DFT results

Ca6ClNPb2 (space group Fm-3m) by r²SCAN+rVV10 => CBM effective mass 0.14 mₑ
Co3Ni4Pd (space group C2/m) by DFT (r2SCAN) (remark: metallic, and in good metals electrons carry most of the heat) => B/G ratio 2.46, P-wave velocity VP 5.76 km/s, shear sound velocity 2.96 km/s, mean sound velocity vm 3.31 km/s, Debye temperature 440 K, minimum lattice contribution to the thermal conductivity 1.3 W/m-K
Y2ReO5 (space group I4/m) by DFT (r2SCAN) => calculated SOC-corrected minimum direct gap 1.23 eV
CrCsO8P2 (space group P-3) by r²SCAN+U => magnetic moment 0.1 μB/atom